Calculated properties

## dissociation of gaseous MoCl(CO) into MoCl and CO
CCSD(T)//ωB97X-D3(BJ) results
remark: not checked against measurements
bond dissociation energy at 0 K: 1.41 eV

## cyclo[C(CH2CH3)CH2CH2CH2CH2CH]* on Ru(0001)
optB88-vdW//rev-vdW-DF2 results
remark: the same calculation in rev-vdW-DF2 missed its lab check
adsorption energy E_ads (negative = bound): -1.44 eV
reaction energy of formation from gaseous CH4 and gaseous H2: 4.88 eV

## HfZrO4 (Pc), Co on Hf's site, an ordered alloy, in its lowest form at each charge
DD-r²SCAN results
remark: not checked against measurements
charge-state -2 relaxation volume, Fermi level pinned to the valence band edge: 2.7 Å^3
relaxation volume in charge state -2 with the Fermi level at the conduction band minimum: -1.7 Å^3

## OSG (SiCOH) with two methyl groups per three Si atoms (modeled as Si27C18O45H54), reaction Si-CH3 + HCl → Si-Cl + CH4 of one molecule with one Si-CH3 bond, site selected for a low-lying product state, Si–C distance 1.85 Å, first shell of 3 O and 1 C for the attacked Si, 3 H and 1 Si for the leaving C, Si–C–neighbor angles 111°, 111°, 111°
r²SCAN+rVV10 results
remark: this method missed its lab check on reaction energies; the glass is a bond-switching model
ΔEr (free gas + empty glass → reacted glass + free gaseous byproduct, < 0 if favorable): -1.14 eV

## amorphous Si3N4 surface with 4.3 NH2 nm⁻² and 4.3 NH nm⁻², reaction CHO2* + H2O → HCOOH + OH* at a full inhibitor layer of HCOOH (bound by HCOOH + NH2* → CHO2* + NH3; 4.3 per nm²), 1.16 nm² supercell, gas pressure 10 Pa
transition-state theory on rev-vdW-DF2//r²SCAN+rVV10 results
remark: r2SCAN+rVV10 missed its lab check on layers' densities and losses; its edge-sharing tetrahedra may be unusually reactive; one patch of a glass that a learned potential made; the loss may only thin the layer; the slab has a lower form
log10 of the site-normalized net reaction rate in s⁻¹ at 150 °C, with competing channels neglected: -3.3
log10 of the site-normalized net reaction rate in s⁻¹ at 250 °C, with competing channels neglected: -2.7
log10 of the site-normalized net reaction rate in s⁻¹ at 350 °C, with competing channels neglected: -2.3
log10 of the site-normalized net reaction rate in s⁻¹ at 450 °C, with competing channels neglected: -1.9

## the gas-phase reaction InF3(C2H4) → InF3 + C2H4
a collision-limit estimate on ωB97M-V//PBE0-D3(BJ) results
remark: not checked against measurements
upper-limit estimate of log10(k∞ / s⁻¹) at T = 200 °C: 7.8
upper-limit estimate of log10(k∞ / s⁻¹) at T = 300 °C: 9.2
upper-limit estimate of log10(k∞ / s⁻¹) at T = 400 °C: 10.2

## amorphous In-Ga-O with In:Ga = 1:1, In atom (neighbours O at 2.03, 2.06, 2.06 and 2.09 Å; nearest metal Ga at 3.25 Å; 2.54 Å from the defect) at interstitial H (charge 0; as H on metal; nearest metals In at 1.9 Å, Ga at 2.3 Å, In at 2.5 Å, Ga at 2.9 Å and In at 3.1 Å)
LAK on r²SCAN geometries results
remark: a learned potential made the glass; the structure isn't a minimum in HSE06; the isotropic part lacks core polarization; this form is never the stable one in HSE06
A_iso(¹¹⁵In): -100 MHz
A_min(¹¹⁵In) (hyperfine principal value of smallest magnitude): -96.0 MHz
second-strongest principal hyperfine coupling to the indium-115 nucleus: -98.0 MHz
largest-magnitude eigenvalue of the In-115 hyperfine matrix: -104 MHz

## gas-phase reaction SiH3Ph → SiH2 + C6H6
ωB97M(2)//PBE0-D3(BJ) results
remark: not checked against measurements
ΔH_rxn at 298 K: 226.2 kJ mol⁻¹

## self-trapped holes (a peroxide at charge +2) in amorphous In-Ga-Zn oxide (In:Ga:Zn = 1:3:6), on atoms within a few Å of an O site at the top of the valence band, originally bonded to Zn at 1.96 Å, Zn at 1.96 Å, Zn at 2.02 Å, Zn at 2.04 Å, Fermi level at the conduction band minimum, against the perfect film
HSE06 results
remark: a learned potential made the glass; not checked against measurements, and a related check on crystals missed; a single hole may be bound too weakly; one site in one model; a lower form of another sort isn't counted
charged-state formation energy (q = +1): 2.18 eV

## In-Ga-Zn oxide (amorphous, 4:1:1 metal atomic ratio), O atom (bonded to 3 In; 3.98 Å from the defect) at interstitial H (charge -1; as a hydroxyl; nearest metals In at 2.4 Å, In at 2.4 Å, In at 2.5 Å, In at 2.9 Å and Ga at 3.0 Å)
r2SCAN results
remark: not checked against measurements; a learned potential made the glass; metals trap two of the electrons, and in HSE06 such forms are almost never as stable as charge +1; includes a lasting rearrangement of the glass; without the cell's charged background, about 0.2 eV higher per unit of positive charge; with the core hole its sign may differ
initial-state contribution to the O 1s binding energy shift from the average over O atoms in the defect-free film: -0.51 eV
initial-state contribution to the O 1s binding energy shift, referenced to the same atom with no defect present: -0.05 eV

## BN (F-43m), interstitial N, charge 0, spin 1/2, about D2 symmetry, nucleus: B with 4 N at 1.54 to 1.58 Å, 2.5 Å from the atom with the most spin, mean of 4 alike
r²SCAN on HSE06 geometries results
¹¹B nuclear quadrupole coupling eQV_zz/h: -0.26 MHz
integrated spin magnetization in the atom's Voronoi volume: 0.000 electrons

## substitutional Ag on the Mo site in amorphous MoN, mean across local environments, one per site
PBEsol on r²SCAN geometries results
remark: not checked against measurements; a learned potential made the glass; some hops differ from the host atom's; only 1 site gave a value; sites were chosen for an easy hop of the host's atom
Eb(solute–V_Mo), neighbouring pair, positive for attraction: 1.35 eV

## In-Ga-Zn oxide (amorphous, 2:1:1 metal atomic ratio), Zn atom (bonded to 4 O at 1.88 to 2.07 Å), pristine structure from quench run 5
HSE06 on r²SCAN geometries results
remark: such values missed their lab check; a learned potential made the glass
⁶⁷Zn quadrupole coupling C_Q (eQV_zz/h): -26.5 MHz

## monoclinic zirconium oxide, Sn substitutional on Zr, minimum-energy configuration at every charge state
DD-r²SCAN results
remark: not checked against measurements
(+/0) thermodynamic transition level above the valence band edge: 0.67 eV
∂(ε(+1/0) − E_VBM)/∂P: -4 meV/GPa
linear pressure coefficient of E_CBM − ε(+1/0): 6 meV/GPa

## C in place of one Si atom 0.6 Å below the Si-terminated C54-TiSi2(111) surface, axes a < b < c
rev-vdW-DF2 results
remark: this method missed its lab check on pure metals; the clean surface is partly reconstructed; a host atom moved far off its site
E_sub (C from CH4(g) − 2 H2(g), Si to Si(s)): 2.28 eV
energy of segregation from the corresponding site 4.4 Å deep to this site (negative if favorable): -1.59 eV

## gaseous Ir(EtCp)2, name: bis(ethylcyclopentadienyl)iridium
ωB97M-V//ωB97X-D3(BJ) results
ground state multiplicity M: 2

## In-Ga-Zn oxide (amorphous, 3:2:1 metal atomic ratio), O atom (bonded to 3 In; to 4 In without the defect; 2.91 Å from the defect) at interstitial H (charge -1; as a hydroxyl; nearest metals Ga at 2.3 Å, Zn at 2.5 Å, Ga at 2.6 Å, In at 2.8 Å and In at 2.8 Å)
LAK on r²SCAN geometries results
remark: such values missed their lab check; a learned potential made the glass; metals trap two of the electrons, and in HSE06 such forms are almost never as stable as charge +1; includes a lasting rearrangement of the glass
¹⁷O C_Q: 4.84 MHz

## gaseous AsH2(NEt2)⁻, doublet, anion of: (diethylamino)arsine
ωB97X-D3(BJ) results
remark: the ion is at best metastable
distance from central As to ligand H: 1.524 angstrom
distance between As and N: 2.583 angstrom
H–As–H valence angle: 93 °
minimum bond angle θ(H–As–N): 86 °
maximum H-As-N angle: 89 °

## wurtzite AlN with Ca on 8.33% of the cation sites and Si on 8.33% of the cation sites, (0001) film at +1% biaxial strain, one quasi-random Al40Ca4Si4N48 cell, uniform polarization reversal through the layered hexagonal structure
PBEsol results
remark: not checked against measurements
ferroelectric switching energy barrier: 345.5 meV per formula unit
E_reversed − E_initial (dopants fixed in place): 2.3 meV per formula unit
spontaneous polarization Ps (half the switched charge along c): 126.8 μC/cm2

## α-cristobalite SiO2(101) with a single-silanol density of 4.9 × 10^14 cm⁻², etch step (*CH2)(*O)2SiF + CH3F(g) → (*O)2SiF2 + *CH2(CH3) (CH3F breaking the Si-C back bond; CH2 in place of one of the site's O neighbours), cell area 1.63 nm²
r²SCAN+rVV10 results
remark: not checked against measurements; the product probably lies well above its usual form
ΔE_rxn (separated reactants → product): -1.07 eV

## cubic copper (Fm-3m), vanadium at a substitutional copper site at the extrinsic stacking fault on the (111) plane
r2SCAN results
μ(V) at the nearest site to the fault plane: 2.00 μB
μ(V) far from the fault: 2.00 μB

## bare cubic TaN(100), distorted, bis(2,4-dimethylpentadienyl)ruthenium adsorbed, 1.54 nm² supercell, gas pressure 10 Pa
transition-state theory on r²SCAN+rVV10 results
remark: not checked against measurements; includes a rearrangement of the surface; its electronic state is in doubt; the adsorbed molecule has a nearly broken bond; the ideal slab's distortion is peculiar to this cell
log10 θ_mol,eq (fractional, non-reactive) at 250 °C: 0.0

## the aqueous cleavage of the Si-O bond of SiF3-OSi(OH)3 (a cluster model of SiO2) by HF2⁻ with NH4⁺, 3 further explicit waters, etchant at 1 mol/L, its parts already together, associative path
ωB97M-V/C-PCM//B3LYP-D4 results
remark: this method missed its lab check
ΔG‡ at 25 °C (maximum rise in G from the reactants or any prior minimum): 24.3 kJ mol⁻¹
log10 of the Eyring rate constant per bond (s⁻¹) at 25 °C and 1 M preassociated etchant: 8.5

## neodymium-doped tetragonal HfO2 (space group P42/nmc) with Nd on 6.25% of its cation sites and compensating vacancies on 1.56% of its O sites, fully relaxed, single Hf30Nd2O63 SQS
r²SCAN+rVV10 results
remark: this method missed its lab check; the tetragonal cell is distorted, and is tetragonal only on average
relative energy with respect to the ferroelectric Pca2_1 phase: 31.6 meV per formula unit

## bare W(110), reaction HfCp(NMe2)3 → C11H22HfN3* + H* (by C-H scission; HfCp(NMe2)3 = (cyclopentadienyl)tris(dimethylamido)hafnium) at a full inhibitor layer of N,N-dimethylaniline (bound by PhNMe2 → C8H10N* + ½ H2; 2.0 per nm²), 1.48 nm² cell
r²SCAN+rVV10 results
remark: not checked against measurements; a product has no bond to the surface, and might desorb
reaction energy from the separated reactants to the adsorbed products: -0.06 eV

## Si-terminated CoSi2(111): SiCl2OC(CH3)(CHC(CH3)(O))* -> SiClOC(CH3)(CHC(CH3)(O))* + Cl*
rev-vdW-DF2 results
remark: this method missed its lab check
reaction barrier measured from the adsorbed reactant: 0.18 eV

## diamond-cubic Ge (Fd-3m), S on Ge's site, at the measured lattice, charge +2, Td symmetry
RPBE results
⟨d(S–Ge)⟩ (defect S, 4 neighbors, 64-site cell, 1 k-point): 2.516 angstrom

## dissociation of adsorbed CH2 into adsorbed CH and H on Mo/Si-terminated tetragonal MoSi2(110)
rev-vdW-DF2 results
breaking C-H bond distance at the TS: 1.58 angstrom
magnitude of the TS imaginary frequency with the slab atoms held fixed: 875 1/cm
q_ads(TS), net Bader charge: -1.59 e
ZPE correction to Ea,fwd: -0.09 eV

## free pair of neutral lanthanum and gold atoms, lowest-energy state found, with respect to the isolated atoms
scalar-relativistic CCSD(T) results
remark: not checked against measurements
interatomic potential at 0.45 Å: 6501.2 eV
interatomic potential at 0.5 Å: 4705.9 eV
interatomic potential at 0.6 Å: 2608.6 eV
interatomic potential at 0.7 Å: 1501.2 eV
interatomic potential at 0.8 Å: 907.3 eV
interatomic potential at 0.9 Å: 560.8 eV

## SeI → Se + I (gas phase)
B2GP-PLYP-D3(BJ)//ωB97X-D3(BJ) results
remark: not checked against measurements
bond dissociation energy at 0 K: 1.93 eV

## rhombohedral calcium disilicide (R-3m), 0.2 at.% Ca-rich
PBEsol + dilute-defect thermodynamics results
remark: the same calculation in r2SCAN missed its lab check on diffusion in compounds; a lower path may exist
effective activation energy for diffusion in the basal plane via the Ca antisite-vacancy pair at 300 °C (formation + migration): 2.30 eV
effective activation energy for diffusion in the basal plane via the Si antisite-vacancy pair at 300 °C (formation + migration): 6.88 eV

## In-Ga-Zn oxide (amorphous, 1:3:2 metal atomic ratio), Zn atom (bonded to 4 O at 1.93 to 2.05 Å) (the lower in coupling of 2 such), pristine structure from quench run 2
LAK on r²SCAN geometries results
remark: such values missed their lab check; a learned potential made the glass
⁶⁷Zn quadrupole coupling C_Q (eQV_zz/h): -20.4 MHz